Simulation summary

When the etch step CHF3(g) → CHF2 (on 1 P) + F (on 1 Ga) (CHF3 breaking its C-F bond) on clean GaP(110) surface (periodic surface cell, 1.25 nm² in area) is calculated with HSE06-D3(BJ)//r²SCAN+rVV10 (remark: not checked against measurements), the adsorption energy before reaction (negative if bound) is -0.28 eV and the ΔE from the separated reactants to the product is -0.86 eV.

We ran RPBE//r²SCAN+rVV10 on the ligand transfer F* + B(CH3)3 → CH3* + BF(CH3)2, which hands CH3 to the added Zr atom (originally bonded to 6 F) on β-ZrF4(100) plus one ZrF4 formula unit (periodic surface cell, 1.54 nm² in area) (remark: not checked against measurements) and found that its adsorption energy before reaction (negative if bound) is 0.31 eV, its net reaction energy including product desorption, relative to the separated reactants is 0.90 eV, its reaction energy to the adsorbed products, referenced to the separated reactants, excluding desorption is 0.93 eV and its reaction energy of the product desorption step is -0.03 eV.

When the etch step Cl2(g) → Cl (on its neighbour Ge) + Cl (on the site's own Ge), with the surface's Ge-Ge (the named bond) parted (the first reaction of Cl2 near the Ge-Ge back bond of (*Ge)2GeF2; once the site has reacted with 1 F2) on Ge(111) covered by 1 ML F (one per top Ge atom) (periodic surface cell, 1.25 nm² in area) is calculated with rev-vdW-DF2//r²SCAN+rVV10 (remark: not checked against measurements; an adsorbed atom starts beneath the surface), the adsorption energy before reaction (negative if bound) is -0.17 eV and the ΔE from the separated reactants to the product is -1.48 eV.

We ran HSE06-D3(BJ)//r²SCAN+rVV10 on the etch step CF3I(g) → CF3 (on 1 O and 2 Sr) + I (on 2 Sr), with the surface's Ti-O, Sr-O and Sr-O parted (CF3I breaking its C-I bond) on pristine tetragonal SrTiO3(001) with SrO termination (periodic surface cell, 1.21 nm² in area) (remark: not checked against measurements) and found that its adsorption energy before reaction (negative if bound) is -1.08 eV and its ΔE from the separated reactants to the product is -3.96 eV.

We ran r²SCAN+rVV10 on the reaction AsH2C(CH3)3(g) → AsHC(CH3)3* + H* (dissociative adsorption) at the two atoms of one dimer (bare As and bare As) on bare GaAs (001) slab with a c(4×4)β surface reconstruction (central dimer of the block, 1.28 nm² surface cell) (remark: not checked against measurements) and found that its adsorption energy before reaction (negative if bound) is -0.49 eV and its reaction energy at the most stable site found, from separated reactants to product is -0.70 eV.

When the reaction O-In(acac)2* + H2O → O-In(OH)(acac)* + Hacac (co-reactant's ligand exchange; following O-H* + In(acac)3 → O-In(acac)2* + Hacac; the grafted In is bonded to one O and one OH of the surface) on bixbyite In2O3(111) ALD starting surface with 3.4 bridging hydroxyls (OH) per nm² (slab model with a 1.78 nm² lateral cell) is calculated with r²SCAN+rVV10 (remark: not checked against measurements), the adsorption energy before reaction (negative if bound) is -1.31 eV, the overall reaction energy, from separated reactants to separated products is 1.27 eV, the best-site reaction energy including product desorption, from separated reactants to separated products (best of the sites found) is 1.05 eV, the reaction energy to the adsorbed product state, referenced to the separated reactants, before desorption is -0.25 eV and the E_des (product) is 1.52 eV.

We ran HSE06-D3(BJ)//r²SCAN+rVV10 on the reaction N-H* + PO(OMe)3 → N-PO(OMe)2* + MeOH (first ligand exchange) on β-Si3N4(0001) with 6.0 NH2 and 6.0 NH per nm² (1.50 nm² cell) (remark: not checked against measurements) and found that its reactant adsorption energy (negative if bound) is -0.69 eV, its energy of the separated products relative to the separated reactants is -0.41 eV, its final-state energy with the by-product desorbed, referenced to the isolated reactants (best site found) is -0.55 eV, its ΔE_rxn from separated reactants to products still adsorbed on the surface is -0.78 eV and its energy cost of releasing the product molecule from the surface into the gas phase is 0.37 eV.

When the ligand transfer Cl* + Zn(CH3)2 → CH3* + ZnCl(CH3), which hands CH3 to a top Hf atom (originally bonded to 4 O and 3 Cl) on chlorinated (-111)-oriented slab of monoclinic HfO2 with 9.2 × 10¹⁴ chlorine atoms per cm² (periodic surface cell, 1.31 nm² in area) is calculated with ωB97M-V//r²SCAN+rVV10 (remark: not checked against measurements; includes the strain of a crowded layer), the adsorption energy before reaction (negative if bound) is -0.42 eV and the ΔE_r between separated reactants and separated products, surface in its lowest-lying structure found is 0.43 eV.